Simulation summary

optB86b-vdW on r2SCAN geometries run on TaN in P-62m, No. 189, Ag interstitial migration (remark: not checked against measurements; may not be converged with the cell's size) finished: dissolution energy of Ag at the rate-limiting saddle point (reference: bulk silver) = 12.65 eV